Computed values

## MgWN2 (space group P63/mmc)
r²SCAN results
calculated E_gap: 1.18 eV

## Ge1 Mg1 Rb2 S4 (space group C2)
G0W0 with spin-orbit coupling results
calculated E_gap: 4.98 eV

## In2 Se3 (space group Cc)
DD-r2SCANH with spin-orbit coupling results
calculated E_gap: 1.73 eV
experiment: In2 Se3 (phase not stated): band gap 1.3 eV

## Mg2ZnPN (space group P4/mmm)
HSE06 results
calculated E_gap: 0.97 eV

## BaZn2P2 (space group Pnma)
HSE06 results
calculated E_gap: 1.00 eV

## I1 N1 O6 Rb2 (space group Cm)
HSE06 results
calculated E_gap: 4.12 eV

## Al2 Ca1 Se4 (space group R-3m)
HSE06+D3 results
calculated E_gap: 1.81 eV

## As1 Br1 In2 Se1 (space group Cmc21)
HSE06 results
calculated E_gap: 1.77 eV

## N3 Sr2 Ta1 (space group Cmc21)
G0W0 with spin-orbit coupling results
calculated E_gap: 2.28 eV

## Au1 Lu2 (space group Pnma)
r²SCAN results
calculated E_gap: 0.00 eV

## Ge1 Hg2 S4 (space group I-4), start: r²SCAN
GW (G₀W₀@r2SCAN) results
calculated E_gap: 2.13 eV

## Ag1 Bi1 Cl2 S1 (space group Cmcm)
HSE06 results
calculated E_gap: 2.03 eV

## KNbS2 (space group P63/mmc)
G0W0 with spin-orbit coupling results
calculated E_gap: 1.37 eV

## LiRaCl3 (space group I4/mcm)
HSE06 results
calculated E_gap: 6.04 eV

## Ni1 Po6 Y2 (space group Amm2)
r2SCAN+rVV10 results
calculated E_gap: 0.00 eV

## As1 F6 K1 (space group F-43m)
r2SCAN+rVV10 results
calculated E_gap: 6.69 eV

## B2 Nb1 Zr1 (space group Amm2)
r²SCAN results
calculated E_gap: 0.00 eV

## B4 O7 Sn1 (space group P21212)
HSE06 results
calculated E_gap: 4.92 eV

## Br6 Ge1 Mg1 Rb2 (space group Pc)
HSE06 results
calculated E_gap: 2.67 eV

## Ba2 C1 N2 O1 (space group R-3m)
HSE06+D3 results
calculated E_gap: 4.10 eV

## RbInO2 (space group R-3m)
HSE06 results
calculated E_gap: 3.69 eV

## Sr2PbO3 (space group Immm)
HSE06 results
calculated E_gap: 3.04 eV

## F4 Ge2 Mo1 Se2 (space group P-6m2)
rev-vdW-DF2 results
calculated E_gap: 1.01 eV

## Ge4 Pb1 S5 (space group P3m1)
HSE06 results
calculated E_gap: 0.46 eV